Computed values

H/Si(100)-(2×1) (1 ML, one H per dimer atom), C atom (in C3H7Cl2Si; bonded to 2 H and 2 C) of the adsorbed product of the step Si-H* + Si(nPr)Cl3 → Si-Si(nPr)Cl2* + HCl, adsorbate coverage of 0.85 per nm² by HSE06 ΔSCF on r2SCAN+rVV10 geometries (remark: not checked against measurements; the product may have lower forms) => core-level C 1s binding-energy shift (relative to C bonded to 2 H and 2 C in gaseous Si(nPr)Cl3) -1.53 eV
amorphous Al$_2$O$_3$ with 7.2 OH groups/nm², C atom (bonded to H, C and N; 1.0 Å above the adsorbate-free surface's top heavy atom) of intact adsorbed imidazole, adsorbate coverage of 0.90 per nm² by HSE06 ΔSCF on r2SCAN+rVV10 geometries (remark: not checked against measurements; one small patch, and a learned potential made the glass; the surface is metastable, as it has a lower form) => core-level C 1s binding-energy shift (relative to C bonded to H, C and N in gaseous imidazole, 1.37 and 1.37 Å from its heavy neighbours) 0.66 eV
Ru(0001) slab with an ordered (2×2) overlayer of O adatoms in threefold hcp positions (¼ monolayer), C atom (bonded to 2 H, and to 3 Ru of the surface) of intact adsorbed CH2, adsorbate coverage of 0.99 per nm² by RPBE ΔSCF on r2SCAN+rVV10 geometries (remark: not checked against measurements) => C 1s BE shift from C with 4 bonded H neighbors in CH$_4$ vapor (WF of the adsorbate-free surface added) -2.24 eV
dried amorphous SiO$_2$ surface with strained, exposed Si and a free OH density of 1.4 nm⁻², C atom (bonded to 2 H and 2 C; C-C 1.52 to 1.53 Å) of intact adsorbed BuOH, adsorbate coverage of 0.69 per nm² by r2SCAN ΔSCF on r2SCAN+rVV10 geometries (remark: not checked against measurements; one small patch, and a learned potential made the glass; the surface is metastable, as it has a lower form) => core-level C 1s binding-energy shift (relative to C bonded to 2 H and 2 C in gaseous BuOH, 1.52 and 1.52 Å from its heavy neighbours) 0.38 eV, initial-state part of the C 1s shift (relative to C bonded to 2 H and 2 C in gaseous BuOH, 1.52 and 1.52 Å from its heavy neighbours) 1.24 eV, final-state (screening) part of the C 1s shift (relative to C bonded to 2 H and 2 C in gaseous BuOH, 1.52 and 1.52 Å from its heavy neighbours) -0.86 eV
clean MgO(100) surface, C atom (bonded to H and 2 O, and to O of the surface) of intact adsorbed HCOOH, adsorbate coverage of 0.71 per nm² by PBEsol ΔSCF on r2SCAN+rVV10 geometries (remark: not checked against measurements; at best metastable, as a reacted form is lower) => shift in carbon 1s binding energy from that of carbon bonded to H and 2 O in HCOOH vapour -2.47 eV
0.25 ML O(fcc)/Ir(111)-(2×2), C atom (bonded to N and 2 C; C-N 1.36 Å, C-C 1.40 to 1.41 Å) of intact adsorbed benzotriazole, adsorbate coverage of 0.98 per nm² by RPBE ΔSCF on r2SCAN+rVV10 geometries (remark: not checked against measurements) => core-level C 1s binding-energy shift (relative to C bonded to N and 2 C in gaseous benzotriazole, 1.38, 1.40 and 1.41 Å from its heavy neighbours, after adding the adsorbate-free surface's work function) -0.29 eV
amorphous Si$_3$N$_4$ surface with 4.3 NH$_2$ and 4.3 NH groups per nm², C atom (in C6MoO6; bonded to O and Mo, and to N of the surface) of reacted Mo(CO)6 (turned into C6H2MoNO6 (with NH2 from the slab, on Si)), adsorbate coverage of 0.86 per nm² by PBEsol ΔSCF on r2SCAN+rVV10 geometries (remark: not checked against measurements; one small patch, and a learned potential made the glass; the surface is metastable, as it has a lower form; other products may be lower; less sure, as electrons probably drifted into a level that the hole pulls down) => core-level C 1s binding-energy shift (relative to C bonded to O and Mo in gaseous hexacarbonylmolybdenum) -2.39 eV
clean Mo(110) surface, C atom (in C6H5CoO; bonded to H, 2 C and Co; one of 5 alike) of the adsorbed product of the step CoCp(CO)2 → Co(C5H5)(CO)* + CO*, adsorbate coverage of 0.89 per nm² by r2SCAN ΔSCF on r2SCAN+rVV10 geometries (remark: not checked against measurements; the product may have lower forms) => core-level C 1s binding-energy shift (relative to C bonded to H, 2 C and Co in gaseous CoCp(CO)2, after adding the adsorbate-free surface's work function) -1.47 eV, initial-state part of the C 1s shift (relative to C bonded to H, 2 C and Co in gaseous CoCp(CO)2, after adding the adsorbate-free surface's work function) 0.69 eV, final-state (screening) part of the C 1s shift (relative to C bonded to H, 2 C and Co in gaseous CoCp(CO)2, after adding the adsorbate-free surface's work function) -2.16 eV